{"formula": "zinc-blende GaP", "sg": "F-43m", "case": "Mn_Ga", "expt.": "GaP (F-43m): defect level above the valence band = 0.38775 eV (for Mn, acceptor, infrared absorption), defect level above the valence band = 400 meV (for Mn, acceptor, Mn3+ (d4))", "xc": "DD-RSH-CAM", "remark": "may be too deep; less sure for a partly filled d or f shell; this method missed its lab check", "(1-/0) CTL above the VBM [eV]": 0.38, "(1-/0) CTL below the CBM [eV]": 1.94}
{"formula": "water-induced Mo–O bond scission in aqueous MoO2(OH)-OMoO2OH (a molecular model of MoO3)", "case": "pure-water hydrolysis, 3 explicit water molecules added", "xc": "PBE0-D3(BJ)/SMD//B3LYP-D4", "remark": "this method missed its lab check; the metal has fewer neighbors than in many solids, so may react far more easily than its film; the metal may hold too few waters; ωB97M-V's barriers on metals are below measured ones; forms with a further bridge, which can be much lower, were left out", "Gibbs free energy barrier at 25 °C (largest rise from the reactants or any preceding minimum) [kJ/mol]": 26.7, "base-10 logarithm of the per-bond Eyring rate (s⁻¹) in neat water at 25 °C": 8.1}
{"formula": "La2Hf2O7 (amorphous)", "case": "reaction La-O + HCl → La-Cl + H-O of one molecule with one La-O bond, at a representative 2.55 Å La–O bond, with the attacked La coordinated by 8 O, and the leaving O by 2 Hf and 2 La at 95°, 99° and 129° to that bond", "xc": "PBE0-D3(BJ) on r2SCAN+rVV10 geometries", "remark": "the same calculation in r2SCAN+rVV10 missed its lab check on reaction energies; a learned potential made the glass; other bonds change too; the search is unsure in glasses with a metal; the molecule falls apart with no barrier; the attacked bond doesn't fully break", "energy change on reaction, starting from the free gas and the gas-free glass (negative when favoured) [eV]": -1.21}
{"formula": "cubic Al4Sb3As", "sg": "P-43m", "case": "Fe_i, ordered alloy", "xc": "HSE06 hybrid DFT", "remark": "a lower state may be missing; this method missed its lab check", "maximum stable charge state [e]": 1, "q_min (lowest stable charge state) [e]": 0.00}
{"formula": "a-In-Zn-O (cation ratio In:Zn = 1:2)", "case": "O atom (bonded to 2 In and 3 Zn; to 1 In and 3 Zn without the defect; 3.62 Å from the defect) at an O vacancy holding two H (charge +2; as one H on metal and a hydroxyl; the missing O was bonded to 2 In and 2 Zn; nearest metals Zn at 1.9 Å, In at 2.4 Å, Zn at 2.7 Å, In at 2.7 Å and Zn at 3.1 Å)", "xc": "r2SCAN meta-GGA", "remark": "not checked against measurements; a learned potential made the glass; without the cell's charged background, about 0.2 eV higher per unit of positive charge; with the core hole its sign may differ", "ΔEB(O 1s, initial state) with respect to the pristine-film O average [eV]": 0.08, "initial-state chemical shift of the O 1s XPS binding energy from the same atom's defect-free value [eV]": 0.27}
{"formula": "gaseous RuCp(SiH3)(CO)", "case": "name: carbonyl(cyclopentadienyl)(silyl)ruthenium", "xc": "binary-encounter-Bethe (BEB) theory on G0W0 levels//ωB97X-D3(BJ)", "remark": "not checked against measurements", "peak value of the total electron ionisation cross-section Q_ion [Å²]": 26.4, "electron energy at the peak of the ionisation cross section [eV]": 72}
{"formula": "beta-Ga2O3", "sg": "C2/m", "case": "Be_Ga-Li_i pair, most stable geometry for each charge state", "xc": "HSE06 hybrid DFT", "remark": "not checked against measurements", "Ω_rel for q = +1 with EF at the valence-band maximum [Å^3]": 1.7, "defect relaxation volume in charge state +1 at EF = E_CBM [Å^3]": 9.1}
{"formula": "gaseous CFCl2", "case": "name: dichlorofluoromethyl radical", "xc": "G0W0@ωB97X-D3(BJ)//ωB97X-D3(BJ)", "remark": "not checked against measurements", "binding energy of occupied level 1, counted from the highest, with levels of like energy grouped [eV]": 9.5, "binding energy of occupied level 2, counted from the highest, with levels of like energy grouped [eV]": 12.3, "binding energy of occupied level 3, counted from the highest, with levels of like energy grouped [eV]": 12.6, "binding energy of occupied level 4, counted from the highest, with levels of like energy grouped [eV]": 12.9, "binding energy of occupied level 5, counted from the highest, with levels of like energy grouped [eV]": 13.4, "binding energy of occupied level 6, counted from the highest, with levels of like energy grouped [eV]": 13.7}
{"formula": "Mo(CO)6* → Mo(CO)5* + CO* on silicon-terminated tetragonal MoSi2(112) with 4.8 preadsorbed H/nm²", "case": "surface cell area 1.65 nm²", "xc": "harmonic transition-state theory on rev-vdW-DF2", "remark": "this method missed its lab check on clean surfaces' barriers; may be too fast, as any rise to the separated fragments isn't counted", "log10 of the forward rate constant in s⁻¹ at 200 °C": 4.4, "log10 of the forward rate constant in s⁻¹ at 300 °C": 5.5, "log10 of the forward rate constant in s⁻¹ at 400 °C": 6.3}
{"formula": "the aqueous reaction HF + SiF3(Si(GeH3)(SiH3)2) → SiF4 + SiH(GeH3)(SiH3)2", "case": "undissociated molecules at 1 mol/L in pure water, no explicit solvent", "xc": "PBE0-D3(BJ)/SMD//B3LYP-D4", "remark": "checked against only a few measurements; the continuum hydrates HF too weakly", "ΔG_rxn at 25 °C [kJ/mol]": -97.9}
{"formula": "α-Al2O3", "case": "Pt_Al, charge -1, spin 1, about C3 symmetry, nucleus: Al with 6 O at 1.84 to 2.01 Å, 2.81 Å from the atom with the most spin, mean of 3 alike", "xc": "HSE06 hybrid DFT", "aluminum-27 nuclear quadrupole coupling eQV_zz/h [MHz]": -1.88, "ηQ": 0.40, "spin density integrated over the atom's Voronoi cell [electrons]": -0.003, "s-projected spin magnetization within the atom's PAW sphere [electrons]": -0.001, "Np↑ − Np↓ in the atom's PAW sphere [electrons]": -0.001, "d-orbital spin population in the atom's PAW sphere [electrons]": -0.001}
{"formula": "SiH2Cl on Si-terminated tetragonal WSi2(112) with 18.5 preadsorbed W atoms per nm²", "case": "surface cell area 1.24 nm²", "xc": "rev-vdW-DF2", "remark": "an adsorbed state may be short-lived; the layer is metastable", "net Bader charge of the adsorbate [e]": -0.61, "adsorbate-induced work function change [eV]": 0.02, "highest harmonic wavenumber of the adsorbate [cm⁻¹]": 2107}
{"formula": "diamond-cubic Ge", "sg": "Fd-3m", "case": "Na_Ge, q = -3, Na relaxed into a vacancy–Na_i-like complex, phonon–electron scattering omitted, n_def = 1 × 10^20 cm^-3", "xc": "PBEsol (partly with r2SCAN force constants) + T-matrix and Boltzmann transport", "remark": "the same calculation in r2SCAN missed its lab check on dopants that give free carriers; from a small supercell, whose images affect the defect strongly; the host's gap nearly or wholly closes in this functional; rough, as an atom is too loosely held to be harmonic; sensitive to a small gap between the defect's levels", "suppression of the phonon thermal conductivity at 300 K [%]": 61, "300 K thermal resistivity rise due to defects [m K/kW]": 31}
{"formula": "tetragonal TiAlN2", "sg": "I4_1/amd", "case": "phosphorus hopping between interstitial positions, ground state P on a N site with the N kicked out, highest saddle point for 3D migration, P coordinated by 2 N, 1 Al and 1 Ti, host Al displaced from lattice sites", "xc": "r2SCAN meta-GGA", "remark": "rough, from a coarse k-mesh", "V_rel [Å^3]": 22.0}
{"formula": "surface reaction CHCHO_ads → HCO_ads + CH_ads over Ir(100)", "xc": "rev-vdW-DF2", "remark": "not checked against measurements", "surface reaction energy ΔE, each adsorbate in its own cell [eV]": -0.62}
{"formula": "c-BN", "case": "N_B, μ_tot(q = +1) = 1 μB, μ_tot(q = 0) = 0 μB", "xc": "r2SCAN meta-GGA", "remark": "such barriers missed their lab check, and real ones can be far lower", "Eb (Marcus), electron capture, q = +1 [eV]": 0.82, "Eb,p (classical, CC diagram, q = 0 before capture) [eV]": 0.58, "Eb (Marcus), hole capture, q = 0 [eV]": 0.56}
{"formula": "monoclinic ZrO2", "case": "La_Zr, μ_tot(q = +1) = 2 μB, μ_tot(q = 0) = 1 μB", "xc": "r2SCAN meta-GGA", "remark": "the same atoms are lower as another defect; one charge would lose its carrier to a band; the host also self-traps holes; such energies were too low in their lab check", "vertical photoionization energy for hole emission from charge state +1 [eV]": 0.84}
{"formula": "hydroxylated α-cristobalite SiO2(101) (single silanols, 4.9 OH/nm²)", "case": "gain peak (mostly the C-H stretch of CH bonded to two C and Ir) in the infrared difference spectrum (after less before, reacting groups only, field normal to the surface, 20 cm-1 line width) of the step O-H* + Ir(EtCp)(cod) → O-Ir(cod)* + EtCpH (cod = 1,5-cyclooctadiene), cell area 1.6 nm²", "xc": "r2SCAN+rVV10", "remark": "such values missed their lab check in r2SCAN+rVV10; the product may have lower forms", "harmonic normal-mode frequency [cm⁻¹]": 3081}
{"formula": "T-phase (P4mm) PbZr0.5Ti0.5O3 (001) layer between two grounded Cr (001) contacts", "case": "16 cation planes thick, ending in (Zr,Ti)O2 below and PbO above, ordered alloy, bcc Cr strained to fit the film, abrupt single-domain model, polarized away from the top interface", "xc": "r2SCAN+rVV10", "remark": "not checked against measurements; carriers spilled into the film in r2SCAN+rVV10, so barriers and fields reflect a pinned band edge, not the interface", "zero-field polarization Pz of the local structure in the middle of the film [μC/cm²]": 83.5}
{"formula": "Nb substituting for Ru in amorphous Ru46W28N26", "case": "site average", "xc": "RPBE on r2SCAN geometries", "remark": "not checked against measurements; a learned potential made the glass; only 2 sites gave a value", "E_f of the substitutional defect relative to bulk Nb and bulk Ru [eV]": -1.23}
{"formula": "gaseous OsCp2", "case": "name: bis(cyclopentadienyl)osmium", "xc": "binary-encounter-Bethe (BEB) theory on G0W0 levels//ωB97X-D3(BJ)", "remark": "not checked against measurements", "total ionization cross section at an incident electron energy of 50 eV [Å²]": 32.2, "total ionization cross section at an incident electron energy of 70 eV [Å²]": 33.3, "total ionization cross section at an incident electron energy of 100 eV [Å²]": 31.9, "total ionization cross section at an incident electron energy of 200 eV [Å²]": 24.8, "total ionization cross section at an incident electron energy of 500 eV [Å²]": 14.4, "total ionization cross section at an incident electron energy of 1000 eV [Å²]": 8.68}
{"formula": "GeS2 (amorphous)", "case": "reaction Ge-S + H2 → Ge-H + H-S of one molecule with one Ge-S bond, one scissile bond of 2.25 Å selected for a low-lying transition state, with 4 S around the target Ge and 2 Ge around the leaving S, whose other bond is at 104° to it", "xc": "r2SCAN on r2SCAN+rVV10 geometries", "remark": "barely checked against measurements; a learned potential made the glass; other bonds change too; probably about 0.2 eV too low, to judge by coupled cluster on molecules; the highest of 2 saddles; the molecule is no longer intact at the start; a higher saddle may lie on the way", "Ea (from the molecule's lowest state next to the bond) [eV]": 0.81}
{"formula": "gas-phase protolysis Ni(acac)2 + (CH3)3CNH2 → Ni((CH3)3CNH)(acac) + Hacac", "case": "Hacac: acetylacetone (enol), acac: acetylacetonate", "xc": "ωB97X-D3(BJ)", "newly formed Ni–N bond distance in product 1 [Å]": 1.78, "first-product Mayer bond order for the newly created Ni–N bond": 1.09, "partial atomic charge (Hirshfeld) on Ni in product 1 [e]": 0.32, "H-O distance (new bond, second product) [Å]": 1.01, "H–O Mayer bond order in the second product (new bond)": 0.86}
{"formula": "reaction Al(N(CH3)2)2(Cp)* → Al(N(CH3)2)(Cp)* + N(CH3)2* on Al-terminated D023-ZrAl3(110)", "xc": "RPBE//rev-vdW-DF2", "transition-state energy relative to the adsorbed reactant [eV]": 0.36, "apparent activation barrier, referenced to the gas-phase reactant [eV]": -0.75}